Relaxed structures from a DFT study of interstitial H at the Si core of the 90° Shockley partial in SiC (F-43m)

They can include metastable forms and reference structures, such as a clean host or a free molecule. Learned potentials proposed many of the starting structures, and made any amorphous part.

The defect in the dipole's cell (C288HSi288, charge +1), relaxed in r2SCAN:
577
Lattice="15.0888 -15.1411 0.0158 16.9147 15.1411 -0.0209 0 0 12.3218" pbc="T T T"
Si 17.452 -12.286 0.011
C 12.054 -10.416 0.01
Si 13.836 -9.781 0.009
C 8.444 -7.882 0.016
C 15.647 -5.365 0.003
C 20.929 -5.384 0.005
Si 22.702 -4.79 0.021
Si 6.597 -4.702 0.011
C 22.755 -2.905 0.023
C 27.845 -2.921 0.007
C 6.518 -2.809 0.006
Si 2.87 -2.199 0.011
C 2.611 -0.31 0.033
C 14.306 -0.314 0.001
Si 0.803 0.319 0.004
Si 6 0.359 0.007
C 16.284 2.21 -0.004
C 27.268 2.156 0.005
Si 18.088 2.842 -0.007
Si 29.043 2.828 -0.007
Si 12.843 2.906 -0.002
C 18.156 4.732 0
C 23.551 4.681 0.028
C 12.867 4.761 0.003
Si 25.353 5.329 0.004
Si 14.635 5.377 0.001
Si 19.954 5.353 0.004
C 9.34 7.234 -0.003
C 14.636 7.251 0.005
C 19.968 7.251 0.002
Si 11.104 7.848 0.018
Si 16.402 7.885 -0.001
Si 21.756 7.884 0.006
C 11.082 9.709 0.046
C 16.363 9.771 -0.005
C 21.73 9.787 -0.004
Si 12.828 10.351 0.005
Si 18.126 10.406 -0.008
C 18.028 12.295 -0.015
Si 14.47 12.904 -0.018
Si 11.151 0.514 0.059
Si 23.547 2.754 0.065
Si 24.525 -2.327 0.169
H 9.723 0.181 0.32
C 25.058 -0.503 0.606
C 26.591 -0.497 1.316
Si 8.55 0.506 1.321
C 13.051 -12.937 1.546
C 14.738 -10.408 1.548
C 20.029 -10.368 1.531
Si 16.504 -9.773 1.547
C 11.131 -7.887 1.546
C 16.492 -7.887 1.544
C 21.776 -7.885 1.537
Si 12.931 -7.257 1.547
Si 18.262 -7.253 1.543
Si 23.547 -7.297 1.549
C 12.969 -5.353 1.546
C 18.294 -5.372 1.542
C 7.55 -5.298 1.547
Si 20.069 -4.756 1.544
Si 9.367 -4.668 1.508
Si 14.776 -4.734 1.544
C 20.153 -2.872 1.538
C 14.884 -2.839 1.545
C 9.409 -2.729 1.452
Si 11.338 -2.162 1.52
Si 16.704 -2.207 1.538
C 22.175 -0.385 1.488
C 16.944 -0.32 1.525
Si 18.771 0.309 1.497
Si 30.171 0.309 1.511
C 3.256 2.228 1.535
C 13.653 2.219 1.541
C 18.965 2.197 1.527
C 8.441 2.314 1.473
Si 20.8 2.803 1.533
Si 4.973 2.907 1.518
Si 10.209 2.932 1.536
Si 15.437 2.851 1.54
C 15.498 4.735 1.541
C 20.849 4.708 1.542
C 26.245 4.665 1.539
C 10.216 4.776 1.534
Si 6.692 5.403 1.508
Si 11.989 5.376 1.544
Si 17.28 5.367 1.54
C 17.291 7.257 1.54
C 22.669 7.251 1.549
Si 13.748 7.869 1.546
Si 19.072 7.888 1.54
C 13.713 9.744 1.548
C 19.04 9.785 1.536
Si 15.462 10.392 1.536
Si 20.819 10.427 1.535
C 15.37 12.277 1.524
Si 17.107 12.927 1.524
C 16.885 14.819 1.519
Si 14.811 -12.297 1.55
Si 11.132 -9.806 1.552
Si 7.546 -7.235 1.559
C 23.544 -5.45 1.558
Si 25.293 -4.841 1.624
C 3.822 -2.815 1.556
Si 21.928 -2.275 1.553
Si 26.966 -2.333 1.554
Si 5.603 -2.15 1.569
C 5.324 -0.258 1.617
C 11.756 -0.289 1.579
Si 3.463 0.344 1.568
Si 13.53 0.331 1.566
Si 26.27 2.725 1.552
Si 22.657 5.326 1.567
C 11.987 7.235 1.555
C 25.265 -2.999 1.714
C 24.386 2.105 1.656
Si 23.923 0.23 1.869
C 9.091 -0.281 2.912
Si 8.592 -2.127 3.031
C 29.277 -0.339 3.011
Si 21.346 0.266 3.018
Si 27.401 0.262 2.963
Si 7.567 2.962 3.038
C 7.579 4.804 3.044
C 15.712 -12.928 3.089
Si 17.459 -12.286 3.094
C 12.051 -10.423 3.088
C 17.394 -10.404 3.087
Si 13.834 -9.785 3.087
Si 19.146 -9.76 3.082
C 8.443 -7.885 3.096
C 13.824 -7.888 3.085
C 19.132 -7.89 3.082
Si 15.609 -7.259 3.084
Si 20.895 -7.275 3.08
Si 10.238 -7.235 3.084
C 15.648 -5.368 3.082
C 20.905 -5.419 3.084
C 10.258 -5.303 3.071
Si 22.671 -4.849 3.091
Si 12.082 -4.708 3.084
Si 17.435 -4.738 3.081
Si 6.651 -4.645 3.094
C 22.679 -3.023 3.088
C 17.539 -2.851 3.078
C 27.848 -2.907 3.102
C 12.165 -2.803 3.09
C 6.646 -2.669 3.092
Si 2.863 -2.201 3.09
Si 14.031 -2.198 3.088
Si 19.331 -2.226 3.076
C 2.619 -0.309 3.091
C 14.303 -0.314 3.112
C 19.552 -0.338 3.055
Si 0.816 0.321 3.072
Si 16.117 0.322 3.084
Si 10.873 0.36 3.088
C 11.018 2.238 3.065
C 16.29 2.209 3.077
C 21.662 2.154 3.096
C 27.244 2.161 3.064
C 5.819 2.354 3.071
Si 18.094 2.839 3.072
Si 29.032 2.817 3.06
Si 12.799 2.857 3.079
C 12.847 4.732 3.082
C 18.161 4.733 3.077
C 23.548 4.68 3.128
Si 25.354 5.325 3.086
Si 9.343 5.397 3.074
Si 14.622 5.362 3.081
Si 19.96 5.356 3.082
C 9.34 7.246 3.08
C 14.63 7.241 3.084
C 19.978 7.262 3.079
Si 11.108 7.844 3.101
Si 16.398 7.88 3.08
Si 21.772 7.902 3.085
C 11.092 9.695 3.128
C 16.36 9.767 3.076
C 21.763 9.828 3.075
Si 12.827 10.355 3.094
Si 18.123 10.404 3.074
C 18.024 12.293 3.065
Si 14.464 12.914 3.056
Si 5.996 0.505 3.221
Si 23.536 2.755 3.185
Si 24.359 -2.351 3.266
C 23.847 -0.517 3.731
Si 8.1 0.515 4.278
C 22.309 -0.505 4.404
C 26.734 -0.383 4.548
C 13.037 -12.941 4.622
Si 14.806 -12.303 4.628
C 14.734 -10.412 4.628
C 20.028 -10.364 4.632
Si 11.15 -9.783 4.629
Si 16.502 -9.776 4.627
C 11.141 -7.874 4.623
C 16.489 -7.89 4.625
C 21.779 -7.882 4.621
Si 12.936 -7.251 4.623
Si 18.259 -7.257 4.622
Si 23.548 -7.286 4.637
Si 7.544 -7.236 4.637
C 12.973 -5.353 4.619
C 18.289 -5.379 4.622
C 23.546 -5.433 4.643
C 7.55 -5.302 4.633
Si 20.063 -4.77 4.622
Si 9.365 -4.67 4.625
Si 14.778 -4.734 4.622
C 20.139 -2.896 4.619
C 3.807 -2.833 4.624
C 14.889 -2.845 4.621
C 9.403 -2.737 4.622
Si 21.91 -2.332 4.61
Si 26.96 -2.275 4.632
Si 11.297 -2.159 4.648
Si 16.704 -2.208 4.618
Si 5.573 -2.15 4.632
C 16.945 -0.322 4.618
Si 3.412 0.334 4.649
Si 13.443 0.339 4.645
Si 18.75 0.313 4.601
Si 30.15 0.307 4.571
C 3.252 2.227 4.623
C 13.639 2.218 4.619
C 18.953 2.203 4.616
C 8.438 2.321 4.555
Si 15.429 2.846 4.616
Si 20.78 2.817 4.62
Si 26.34 2.805 4.637
Si 4.972 2.912 4.625
Si 10.196 2.904 4.605
C 15.495 4.732 4.62
C 20.842 4.718 4.626
C 26.28 4.71 4.622
C 10.216 4.765 4.609
Si 22.65 5.338 4.649
Si 6.695 5.403 4.598
Si 11.986 5.37 4.626
Si 17.278 5.363 4.618
C 11.988 7.232 4.637
C 17.29 7.253 4.619
C 22.666 7.258 4.63
Si 13.749 7.865 4.627
Si 19.071 7.884 4.62
C 13.717 9.738 4.627
C 19.037 9.778 4.613
Si 15.462 10.394 4.615
Si 20.814 10.418 4.614
C 15.369 12.283 4.602
Si 17.108 12.929 4.602
C 16.886 14.822 4.585
Si 25.302 -4.829 4.683
C 25.279 -2.978 4.739
C 5.162 -0.284 4.686
C 11.572 -0.272 4.684
C 24.559 2.139 4.74
Si 24.99 0.256 4.953
C 7.822 -0.286 5.971
Si 21.52 0.257 6.047
Si 8.318 -2.144 6.099
C 19.641 -0.341 6.1
C 29.36 -0.342 6.126
Si 16.102 0.321 6.148
Si 27.567 0.261 6.081
C 21.694 2.155 6.137
C 5.873 2.255 6.147
Si 7.584 2.936 6.11
C 7.579 4.788 6.13
Si 9.344 5.387 6.149
C 18.03 12.296 6.146
Si 14.47 12.905 6.143
C 15.707 -12.929 6.171
Si 17.454 -12.286 6.173
C 12.054 -10.416 6.171
C 17.394 -10.399 6.168
Si 13.836 -9.78 6.17
Si 19.145 -9.743 6.164
C 8.444 -7.882 6.177
C 13.824 -7.884 6.166
C 19.138 -7.872 6.163
Si 15.609 -7.257 6.165
Si 20.907 -7.256 6.162
Si 10.242 -7.243 6.165
C 15.647 -5.367 6.164
C 20.929 -5.384 6.166
C 10.273 -5.328 6.151
Si 22.702 -4.79 6.182
Si 6.6 -4.699 6.173
Si 12.092 -4.719 6.16
Si 17.435 -4.737 6.162
C 22.755 -2.905 6.184
C 27.846 -2.92 6.168
C 6.525 -2.805 6.168
C 12.197 -2.825 6.156
C 17.543 -2.848 6.158
Si 2.872 -2.198 6.173
Si 14.038 -2.202 6.159
Si 19.342 -2.224 6.151
C 2.614 -0.311 6.194
C 14.299 -0.318 6.157
Si 0.806 0.32 6.165
Si 6.043 0.361 6.185
C 16.282 2.209 6.157
C 27.268 2.156 6.166
C 11.073 2.342 6.154
Si 18.086 2.841 6.154
Si 23.547 2.754 6.225
Si 29.043 2.828 6.154
Si 12.828 2.897 6.16
C 18.156 4.731 6.16
C 23.551 4.681 6.189
C 12.869 4.761 6.165
Si 25.353 5.329 6.165
Si 14.633 5.376 6.162
Si 19.953 5.353 6.165
C 9.341 7.238 6.157
C 14.637 7.252 6.166
C 19.968 7.251 6.163
Si 11.105 7.85 6.18
Si 16.402 7.886 6.16
Si 21.757 7.885 6.167
C 11.082 9.711 6.207
C 16.363 9.772 6.156
C 21.731 9.788 6.157
Si 12.828 10.353 6.166
Si 18.127 10.407 6.154
Si 24.525 -2.327 6.33
Si 10.915 0.498 6.295
C 25.058 -0.503 6.766
Si 8.814 0.504 7.337
C 26.591 -0.496 7.477
C 9.412 -2.73 7.612
C 22.175 -0.385 7.649
C 8.45 2.316 7.631
C 13.051 -12.937 7.707
Si 14.811 -12.297 7.711
C 14.738 -10.408 7.709
C 20.03 -10.37 7.692
Si 11.132 -9.806 7.713
Si 16.504 -9.773 7.708
C 11.131 -7.887 7.708
C 16.492 -7.886 7.705
C 21.777 -7.885 7.699
Si 12.931 -7.257 7.707
Si 18.262 -7.252 7.704
Si 23.547 -7.296 7.711
Si 7.546 -7.233 7.72
C 12.969 -5.355 7.705
C 18.294 -5.371 7.703
C 23.544 -5.45 7.719
C 7.551 -5.297 7.708
Si 20.069 -4.756 7.705
Si 9.368 -4.664 7.67
Si 14.776 -4.734 7.704
C 20.153 -2.872 7.699
C 3.824 -2.815 7.717
C 14.884 -2.841 7.703
Si 21.928 -2.275 7.713
Si 26.966 -2.332 7.715
Si 11.341 -2.156 7.682
Si 16.704 -2.207 7.696
Si 5.607 -2.148 7.73
C 11.764 -0.302 7.739
C 16.948 -0.321 7.68
Si 3.474 0.342 7.726
Si 13.51 0.327 7.71
Si 18.772 0.309 7.655
Si 30.171 0.309 7.672
C 3.259 2.227 7.695
C 13.652 2.217 7.699
C 18.966 2.197 7.687
Si 26.27 2.725 7.713
Si 15.432 2.849 7.699
Si 20.8 2.803 7.693
Si 4.978 2.903 7.679
Si 10.201 2.947 7.684
C 15.498 4.734 7.702
C 20.849 4.708 7.703
C 26.245 4.665 7.7
C 10.221 4.792 7.699
Si 22.657 5.327 7.728
Si 6.695 5.401 7.67
Si 11.992 5.38 7.704
Si 17.279 5.367 7.7
C 11.99 7.24 7.716
C 17.292 7.257 7.701
C 22.669 7.252 7.71
Si 13.749 7.871 7.707
Si 19.073 7.889 7.701
C 13.714 9.746 7.709
C 19.041 9.785 7.697
Si 15.463 10.393 7.697
Si 20.82 10.428 7.696
C 15.37 12.278 7.684
Si 17.107 12.928 7.684
C 16.884 14.819 7.679
Si 25.293 -4.841 7.785
C 5.334 -0.26 7.777
C 24.386 2.105 7.817
C 25.265 -2.999 7.875
Si 23.923 0.23 8.03
C 9.099 -0.276 9.074
Si 27.401 0.262 9.124
C 15.712 -12.928 9.249
C 12.051 -10.423 9.249
C 17.394 -10.404 9.247
Si 13.834 -9.784 9.248
Si 19.147 -9.761 9.241
C 13.824 -7.888 9.246
C 19.132 -7.89 9.243
Si 15.609 -7.259 9.245
Si 20.895 -7.276 9.241
Si 10.237 -7.233 9.245
C 15.648 -5.368 9.243
C 20.905 -5.42 9.245
C 10.258 -5.301 9.233
Si 12.084 -4.711 9.244
Si 17.435 -4.738 9.242
C 22.678 -3.023 9.25
C 12.17 -2.81 9.249
C 17.539 -2.85 9.238
Si 2.862 -2.202 9.249
Si 14.035 -2.198 9.244
Si 19.331 -2.226 9.236
Si 8.6 -2.105 9.185
C 2.616 -0.31 9.246
C 19.552 -0.337 9.215
C 29.277 -0.339 9.172
Si 0.815 0.321 9.23
Si 10.878 0.349 9.235
Si 16.127 0.322 9.236
Si 21.346 0.266 9.178
C 11.02 2.234 9.219
C 16.293 2.21 9.235
C 27.244 2.161 9.225
C 5.822 2.347 9.231
Si 18.095 2.84 9.232
Si 29.032 2.817 9.221
Si 7.575 2.947 9.177
Si 12.797 2.856 9.231
C 12.849 4.732 9.243
C 18.163 4.734 9.238
C 7.58 4.798 9.205
Si 25.354 5.326 9.247
Si 9.343 5.397 9.233
Si 14.623 5.362 9.241
Si 19.961 5.356 9.242
C 9.339 7.247 9.243
C 14.63 7.242 9.245
C 19.979 7.263 9.24
Si 16.398 7.88 9.241
Si 21.773 7.903 9.246
C 16.36 9.767 9.237
C 21.763 9.828 9.237
Si 18.123 10.403 9.234
C 18.024 12.292 9.225
Si 14.464 12.914 9.216
Si 17.459 -12.287 9.253
C 8.444 -7.884 9.257
Si 22.671 -4.849 9.252
Si 6.652 -4.641 9.254
C 27.849 -2.907 9.263
C 6.647 -2.669 9.254
C 14.323 -0.314 9.253
C 21.662 2.155 9.256
Si 23.536 2.755 9.346
C 23.548 4.68 9.289
Si 11.108 7.845 9.262
C 11.092 9.695 9.29
Si 12.827 10.356 9.255
Si 24.359 -2.351 9.428
Si 6.005 0.498 9.378
C 23.847 -0.517 9.892
Si 8.095 0.512 10.425
C 22.308 -0.505 10.565
C 26.734 -0.384 10.709
Si 30.15 0.307 10.731
C 8.438 2.317 10.717
Si 10.192 2.898 10.748
C 16.886 14.821 10.745
C 13.037 -12.941 10.783
Si 14.805 -12.303 10.788
C 14.734 -10.412 10.789
C 20.027 -10.366 10.791
Si 11.15 -9.783 10.79
Si 16.502 -9.776 10.788
C 11.141 -7.873 10.784
C 16.489 -7.889 10.786
C 21.778 -7.884 10.782
Si 12.937 -7.252 10.785
Si 18.259 -7.257 10.783
Si 23.547 -7.287 10.798
Si 7.545 -7.235 10.798
C 12.974 -5.353 10.781
C 18.289 -5.378 10.783
C 23.546 -5.434 10.805
C 7.551 -5.3 10.794
Si 20.063 -4.769 10.783
Si 25.302 -4.83 10.844
Si 9.365 -4.666 10.786
Si 14.779 -4.734 10.783
C 20.138 -2.896 10.78
C 3.803 -2.836 10.784
C 14.89 -2.842 10.781
C 9.405 -2.726 10.786
Si 21.91 -2.332 10.771
Si 26.96 -2.275 10.793
Si 5.567 -2.153 10.787
Si 11.31 -2.169 10.803
Si 16.706 -2.207 10.779
C 5.145 -0.289 10.834
C 11.641 -0.282 10.81
C 16.947 -0.32 10.778
Si 3.402 0.333 10.803
Si 13.498 0.339 10.78
Si 18.752 0.313 10.762
C 3.249 2.227 10.782
C 13.646 2.221 10.777
C 18.954 2.203 10.776
Si 15.437 2.849 10.774
Si 20.781 2.818 10.781
Si 26.34 2.805 10.798
Si 4.969 2.91 10.779
C 15.497 4.733 10.78
C 20.842 4.719 10.787
C 26.28 4.71 10.783
C 10.217 4.758 10.77
Si 22.65 5.339 10.809
Si 6.695 5.399 10.754
Si 11.985 5.369 10.782
Si 17.28 5.364 10.779
C 11.987 7.231 10.798
C 17.29 7.253 10.78
C 22.666 7.258 10.791
Si 13.749 7.865 10.786
Si 19.071 7.884 10.78
C 13.716 9.738 10.788
C 19.036 9.777 10.774
Si 15.462 10.393 10.776
Si 20.813 10.417 10.774
C 15.368 12.283 10.763
Si 17.107 12.929 10.762
C 25.279 -2.979 10.9
C 24.559 2.139 10.902
Si 24.99 0.256 11.114
C 7.776 -0.282 12.156
Si 21.519 0.257 12.208
Si 27.567 0.261 12.242
C 15.706 -12.929 12.332
C 17.393 -10.4 12.329
Si 19.144 -9.743 12.323
C 13.824 -7.884 12.327
C 19.137 -7.872 12.324
Si 15.609 -7.257 12.327
Si 20.906 -7.256 12.322
Si 10.242 -7.244 12.325
C 10.274 -5.327 12.312
Si 12.094 -4.721 12.322
Si 17.435 -4.737 12.323
C 12.2 -2.824 12.319
C 17.542 -2.847 12.32
Si 14.044 -2.203 12.321
Si 19.342 -2.223 12.312
Si 8.307 -2.15 12.262
C 19.639 -0.341 12.262
C 29.36 -0.342 12.287
Si 16.111 0.323 12.312
C 21.694 2.156 12.298
C 5.864 2.254 12.306
C 11.073 2.329 12.314
Si 7.574 2.936 12.254
C 7.577 4.784 12.291
Si 9.342 5.382 12.306
